Computed values

Q: What does PBEsol on HSE06 geometries give for Pd on Si's site in diamond cubic Si in Fd-3m (charge -1, spin 1/2, about C1 symmetry, nucleus: Si with 4 Si at 2.35 to 2.36 Å, 6.0 Å from the atom with the most spin) (remark: not the lowest state that a search found; the ground state is unsure; the isotropic part lacks core polarization)?
A: The ²⁹Si isotropic hf coupling (A_xx + A_yy + A_zz)/3 is -39.7 MHz and the silicon-29 dipolar hyperfine coupling constant (A∥ − A_iso)/2 is -2.94 MHz.

Q: What does r²SCAN on HSE06 geometries give for a vacancy of Si next to interstitial O in beta-Si3N4 in P63/m (charge -3, spin 1/2, about Cs symmetry, nucleus: Si with 4 N at 1.73 to 1.75 Å, 2.86 Å from the atom with the most spin) (remark: the isotropic part lacks core polarization)?
A: The ²⁹Si isotropic hf coupling (A_xx + A_yy + A_zz)/3 is 0.26 MHz and the silicon-29 dipolar hyperfine coupling constant (A∥ − A_iso)/2 is -0.65 MHz.

Task: estimate the r²SCAN on HSE06 geometries result for Cu on Si's site in Si2N2O in Cmc21 (charge -1, spin 1, about C1 symmetry, nucleus: Si with 1 O at 1.63 Å and 3 N at 1.69 to 1.74 Å, 3.14 Å from the atom with the most spin) (remark: the isotropic part lacks core polarization).
Answer: ²⁹Si isotropic hf coupling (A_xx + A_yy + A_zz)/3 7.19 MHz and silicon-29 dipolar hyperfine coupling constant (A∥ − A_iso)/2 -0.61 MHz

Task: estimate the DD-PBE0 on HSE06 geometries result for a vacancy–arsenic defect pair (VSi–AsSi) in 4H-CSi (4H polytype, charge -2, spin 1/2, on the quasi-cubic site of Si and the quasi-cubic site of Si, about C1 symmetry, nucleus: Si with 4 C at 1.83 to 1.91 Å, 1.83 Å from the atom with the most spin) (remark: the isotropic part lacks core polarization).
Answer: ²⁹Si isotropic hf coupling (A_xx + A_yy + A_zz)/3 27.9 MHz and silicon-29 dipolar hyperfine coupling constant (A∥ − A_iso)/2 0.55 MHz

Q: What does r²SCAN on HSE06 geometries give for a vacancy–germanium defect pair (VO–GeSi) in α-quartz O2Si in P3221, trigonal (charge -1, spin 1/2, about C1 symmetry, nucleus: Si with 3 O at 1.64 to 1.66 Å and 1 Ge at 2.62 Å, 2.62 Å from the atom with the most spin) (remark: a lower, rearranged state exists; the isotropic part lacks core polarization)?
A: The ²⁹Si isotropic hf coupling (A_xx + A_yy + A_zz)/3 is -978 MHz and the silicon-29 dipolar hyperfine coupling constant (A∥ − A_iso)/2 is -33.7 MHz.